Calculated properties

[r2SCAN+rVV10] Rb3Sm2HoTe6 (No. 12): effective mass of electrons = 0.49 m₀
[r²SCAN] KLi3PbO4 (No. 2): effective mass of electrons = 0.55 m₀
[r2SCAN+rVV10] La2ONAt (C2/m): effective mass of electrons = 0.49 m₀
[r2SCAN+rVV10] PbCdOF2 (No. 63): effective mass of electrons = 0.41 m₀
[r²SCAN] Cs3La3PuO8 (No. 166): effective mass of electrons = 8.90 m₀
[r2SCAN+rVV10] PbHg2Cl6 (No. 2): effective mass of electrons = 1.10 m₀
[r²SCAN] HgSc(CO3)2 (P-1): effective mass of electrons = 7.20 m₀
[r2SCAN+rVV10] SbTeAt (No. 12): effective mass of electrons = 0.23 m₀
[r2SCAN+rVV10] C2PN3Cl4 (Cmcm): effective mass of electrons = 6.00 m₀
[r2SCAN+rVV10] Rb2Y2Te3S (No. 156): effective mass of electrons = 0.55 m₀
[r²SCAN] TlCuMnS2 (No. 119): effective mass of electrons = 0.39 m₀
[r²SCAN] Ba2Ge5Si3O18 (P-6): effective mass of electrons = 0.51 m₀
[r²SCAN] BaSO4 (P21/c): effective mass of electrons = 0.50 m₀
[r2SCAN+U] Sr2Fe2O5 (No. 55): effective mass of electrons = 5.80 m₀
[r2SCAN+rVV10] C2H3ClCu2N4S (No. 15): effective mass of electrons = 14.00 m₀
[r²SCAN] Cs2NdHoO4 (No. 164): effective mass of electrons = 0.50 m₀